Simulation summary

Crystal & Case & Theory & Remark & Decadic logarithm of the uptake rate ratio r(Ru(0001))/r(GaN) at 150 °C & Decadic logarithm of the uptake rate ratio r(Ru(0001))/r(GaN) at 250 °C & Decadic logarithm of the uptake rate ratio r(Ru(0001))/r(GaN) at 350 °C \\
\hline
adsorbate-free Ru(0001) compared to GaN(0001) with its top-layer Ga atoms fully covered by OH and H2O in a 3:1 ratio & initial uptake of bis(ethylcyclopentadienyl)ruthenium with no inhibitor, precursor partial pressure 10 Pa & transition-state theory on rev-vdW-DF2//r2SCAN+rVV10 (no better than guessing on published processes) & this method missed its lab check on sticking probabilities; first steps on ideal surfaces, not a film's selectivity; the slab has a lower form; this approach missed its lab check on selectivity; uptake on GaN may be too low; uptake on Ru(0001) may be too high & 27.6 & 23.4 & 20.5 \\